First-principles data

1. SrMgSn2O6 (space group R3), on the lattice of MgCdSn2O6: vdW-DF-cx mean electron mass 0.32 m_e
2. monoclinic S4 Te1 Zr1 (space group P2/m): DFT-LDA (remark: doubtful) mean electron mass 0.26 m_e
3. monoclinic C10H8I2N2Pt (space group C2/c): rVV10 (remark: doubtful) mean electron mass 2.73 m_e
4. scheelite-type KTcO4 (space group I41/a): DFT (PBEsol) mean electron mass 2.55 m_e
5. Sr4Bi2Se (space group I4/mmm): TM (remark: doubtful: the gap is so narrow that the bands may be inverted) mean electron mass 0.06 m_e
6. C32H30O8S2 (space group P-1), at 2 GPa: rev-vdW-DF2 (remark: doubtful) mean electron mass 3.73 m_e
7. Mg2Zn3S2Te3 (space group R3m), -3% uniaxial strain along [1-100], other dimensions held: DFT (PBEsol) mean electron mass 0.18 m_e
8. monoclinic B1 Cl5 Ge1 H3 N1 Si1 (space group P21/m): r²SCAN+D3(BJ) mean electron mass 2.45 m_e